Hole-type charge carriers in stannous monofluorophosphate (P2₁/c, #14) was studied in r2SCAN+SOC, where its thermopower at 600 K for a doping level of 1e+18 cm⁻³ equals 670 μV/K, its thermopower at 600 K for a doping level of 1e+19 cm⁻³ equals 472 μV/K, its thermopower at 600 K for a doping level of 1e+20 cm⁻³ equals 279 μV/K and its thermopower at 600 K for a doping level of 1e+21 cm⁻³ equals 114 μV/K.
Within r2SCAN, Ag₆SiO₄(SO₄) (I4₁/amd, #141) (remark: without LO-TO splitting) is found to have a highest optical phonon frequency at Γ of 1091 cm-1.
Within r2SCAN, CaMn₂Bi₂ (P2₁/m, #11) (T/K = 300) is found to have a frequency at 50% cumulative lattice thermal conductivity for 100 nm grains of 35 cm-1 and a frequency at 90% cumulative lattice thermal conductivity for 100 nm grains of 63 cm-1.
SrCa3Cu2O6 (Cm) was studied in r2SCAN, where its vib. free energy (50 K) equals 54 meV/atom, its vib. free energy (100 K) equals 53 meV/atom, its vib. free energy (200 K) equals 43 meV/atom, its vib. free energy (298 K) equals 25 meV/atom, its vib. free energy (600 K) equals -70 meV/atom and its vib. free energy (1000 K) equals -253 meV/atom.
Within r2SCAN+rVV10, rock-salt LaSb (Fm-3m) is found to have a mean linear expansion coefficient α at 1000 K of 9.5 10⁻⁶/K and a mean linear expansion coefficient α at 1300 K of 9.4 10⁻⁶/K.
Within r2SCAN+rVV10, SrAl₂Se₄ (Cccm, #66) (T/K = 600) is found to have a median mean free path of heat-carrying phonons of 9.3 nm, a median group velocity of heat-carrying phonons of 2.0 km/s and a median τ of heat-carrying phonons of 4.5 ps.
M-type LuTaO4 (C2/c) was studied in r2SCAN, where its coefficient of thermal expansion (CTE) in the a direction at 300 K equals 17.0 10⁻⁶/K, its αb (300 K) equals 8.7 10⁻⁶/K and its linear thermal expansion coefficient along the c axis at 300 K equals 7.3 10⁻⁶/K.
Na8As2Se (C2/m) was studied in r2SCAN+rVV10 (remark: without LO-TO splitting), where its highest optical phonon frequency at Γ equals 237 cm-1.